Task: estimate the r²SCAN result for K2Ba2GaGe2 (Pmmn).
Answer: ΔHf -0.5 eV/atom